Simulation summary

- Cd, (111) film, about 13 Å thick: rSCAN density of states within about 0.2 eV of the Fermi level 0.349 states/eV per atom